DFT results

Q: What does r2SCAN+rVV10 give for a two-dimensional structure of NbGaS2Se2 in Pm, no. 6 (1-layer-thick film) (remark: doubtful)?
A: The ionization potential is 5.7 eV.

Task: estimate the LDA result for Ga2PSb(11-20) surface in P3m1, no. 156 (4.1 Å thick).
Answer: ionization potential 5.5 eV

Task: estimate the PBE result for AlP(0001) surface in R-3m, no. 166 (6.6 Å thick).
Answer: ionization potential 5.6 eV

Q: What does LDA give for SnGe2N4(010) surface in P21/m, no. 11 (4.8 Å thick)?
A: The ionization potential is 6.2 eV.

Q: What does PBEsol give for HfS2(110) surface in I-42d, no. 122 (7.8 Å thick) (remark: doubtful: the cells may differ in a second way, such as a distortion that only some of them made, so their differences needn't come from the stated change)?
A: The ionization potential is 6.6 eV.

Q: What does LDA give for a two-dimensional structure of Pt2TiZrSe4Te4 (remark: doubtful)?
A: The ionization potential is 5.0 eV.

Q: What does PBE give for NbYO4(100) surface in P21, no. 4 (15.6 Å thick)?
A: The ionization potential is 6.8 eV.

Q: What does r2SCAN give for Si2CGe(11-20) surface in P3m1, no. 156 (3.4 Å thick)?
A: The ionization potential is 4.7 eV.

Q: What does BLYP give for RhLiRb2Cl6(10-10) surface in P-3m1, no. 164 (17.9 Å thick)?
A: The ionization potential is 5.0 eV.

Task: estimate the LDA result for a two-dimensional structure of 6R-PbI2 (3L).
Answer: ionization potential 6.2 eV

Task: estimate the PBE result for AlGaPSb(11-20) surface in R3m, no. 160 (6.2 Å thick).
Answer: ionization potential 4.9 eV

Q: What does PBE give for AgKSiO3(001) surface in C2/c, no. 15 (10.0 Å thick)?
A: The ionization potential is 3.8 eV.